Simulation summary

formula & space group & case & method & remark & result \\
\hline
single-layer GeSe with the SnS-type structure & - & at +2% biaxial strain, in a form with the cell's two metals shifted opposite ways, on the polar form's lattice & r2SCAN & not checked against measurements & relative energy E_rel with the polar configuration as reference 221.02 meV per 4-atom cell \\
amorphous InGaZnO4 (cooled at 270 K/ps) & - & O atom (bonded to 1 In and 2 Ga; 2.91 Å from the defect) at an O vacancy holding two H (charge +2; as one H on metal and a hydroxyl; the missing O was bonded to 2 In and 2 Ga; nearest metals Ga at 1.8 Å, In at 2.0 Å, Ga at 2.4 Å, In at 2.6 Å and In at 3.7 Å) & r2SCAN & such values missed their lab check; a learned potential made the glass & ¹⁷O C_Q 5.09 MHz; ηQ 0.39 \\
a-InZnO (In:Zn = 1:1) & - & O atom (bonded to 2 In and 2 Zn at 1.97 to 2.09 Å), pristine structure from quench run 2 & r2SCAN with semicore states & such values missed their lab check; a learned potential made the glass & ¹⁷O C_Q -1.23 MHz \\
gas-phase dissociative ionization e⁻ + InMe(O2CH) → In(O2CH) + CH3⁺ + 2 e⁻ & - & - & ωB97M-V//ωB97X-D3(BJ) & not checked against measurements & thermochemical onset at 0 K 10.48 eV \\
P42/nmc tetragonal ZrO2, Sm on 6.25% of cation sites, compensating O vacancies on 1.56% of O sites & - & zero pressure, one Zr30Sm2O63 SQS & HSE06 on r2SCAN+rVV10 geometries & not checked against measurements; 4f levels left out & calculated band-gap energy (counting any defect levels) 5.65 eV \\
the reaction SiH3N(CH3)2* → SiH2N(CH3)2* + H* on Ni/Si-terminated NiSi(111) precovered with 1.7 CH2CHCH2 per nm² & - & 1.16 nm² cell & r2SCAN+rVV10//rev-vdW-DF2 & the same calculation in rev-vdW-DF2 missed its lab check on clean surfaces' barriers; an adsorbed state may be short-lived & forward activation barrier from the adsorbed reactant 0.06 eV \\
polar orthorhombic (Pca21) ZrO2 with Mg on 6.25% of the cation sites and compensating vacancies on 3.12% of the O sites & - & stress-free, one quasi-random Zr30Mg2O62 cell, lowest unconstrained path found for polarization reversal in 32 formula units & r2SCAN+rVV10 & - & V‡ per cation site 33.71 Å3; calculated band-gap energy (at the transition state) 4.34 eV \\
HfO2/SiO2 on (001) Si0.75Ge0.25 coherently strained to silicon & - & mean line of the regular O atoms inside the amorphous SiO2 on the channel's lower face in a stack & r2SCAN ΔSCF on HSE06 geometries & one small model of the interface; the alloy is an ordered stand-in; includes this model's interface dipole & binding energy Eb of oxygen 1s electrons from the top of the Si0.75Ge0.25 valence band, anchored to one experimental line 532.57 eV \\
titanium diarsenide & #58 & after r2SCAN structural relaxation, unit cell with c < a < b & r2SCAN & - & ρ₀λ product along a (constant mean free path approximation) 115 ×10⁻¹⁶ Ω m²; resistivity–mean free path product for transport along b, constant-λ approximation 42.7 ×10⁻¹⁶ Ω m²; (ρ₀λ)_c, constant mean free path 58.5 ×10⁻¹⁶ Ω m²; ρ0λ from the directionally averaged conductivity in the constant-mean-free-path approximation 61.0 ×10⁻¹⁶ Ω m² \\
gaseous SnCl2(OH2) & - & name: aquadichlorotin & ωB97M-V without VV10//ωB97X-D3(BJ) & - & permanent dipole moment (PDM) 2.73 D \\
W & Im-3m & free-standing 0.76 nm diameter [100] nanowire, 9 atoms per repeat & PBEsol on rescaled r2SCAN geometries & this method missed its lab check on elements' work functions & work function 4.35 eV \\
amorphous In-Ga-Zn oxide (In:Ga:Zn = 1:3:6) & - & O atom (bonded to 1 In and 2 Zn; 2.99 Å from the defect) at an O vacancy (charge 0; the missing O was bonded to 1 In, 2 Ga and 1 Zn; nearest metals Ga at 1.7 Å, Ga at 1.7 Å, Zn at 1.8 Å, In at 2.7 Å and Ga at 3.2 Å) & r2SCAN & such values missed their lab check; a learned potential made the glass; the sign means little, as η is near 1 & ¹⁷O C_Q -3.44 MHz; ηQ 0.93 \\
HfO2 & Pca21 & vacancy of O, charge -1, spin 1/2, on the O site with 4 Hf at a mean 2.18 Å, about C1 symmetry, nucleus: Hf with 6 O at 2.10 to 2.22 Å, 3.31 Å from the atom with the most spin & r2SCAN on HSE06 geometries & hardly checked against measurements for such a metal; the electron may be partly the host's own; the orbital term is left out, and may be large; the isotropic part lacks core polarization & isotropic hyperfine coupling constant of ¹⁷⁷Hf -22.7 MHz; ¹⁷⁷Hf dipolar HFC A_dip (A∥ = A_iso + 2A_dip) 4.71 MHz \\
an As dangling bond (backed by one As, one Ga and one In) near the interface of Al2O3 on As-terminated In0.5Ga0.5As(001) & - & 1.3 Å into the In0.5Ga0.5As from interface 1, the upper As-terminated (001) face of In0.5Ga0.5As against Al2O3, total charge 0, reaction: As-H + HF → As-F + H2 & HISS & one path at one site in one model; an end point may not be fully relaxed; the path dips below its start; not checked against measurements & energy of the final state relative to the initial state 0.33 eV \\
BuOH adsorbed on bare θ-TaN(0001), ending in Ta & - & coverage 1.12 per nm², intact & rev-vdW-DF2 & the same calculation in r2SCAN+rVV10 missed its lab check; the surface is metastable, as it has a lower form; at best metastable, as a reacted form is lower in r2SCAN+rVV10 & adsorption energy, defined as E(adsorbate/surface) − E(surface) − E(free adsorbate) -1.21 eV \\
cubic (B1) Al0.67Sc0.33N with 12.5% Ca on the cation sublattice and 4.17% compensating vacancies on the N sublattice & - & zero pressure, one Al26Sc16Ca6N46 SQS & r2SCAN+rVV10 & not checked against measurements & unit-cell parameter a 4.349 angstrom \\